Calculated properties

Formula; Space group; Functional; B0 [GPa]
Ta8Pd; I4/mmm; DFT (r2SCAN); 208
BaSiP2; I-42d; r2SCAN+rVV10; 60
CaIrPtGe2; P4/nmm; DFT (r2SCAN); 135
LuNiBC; P4/nmm; DFT (r2SCAN); 178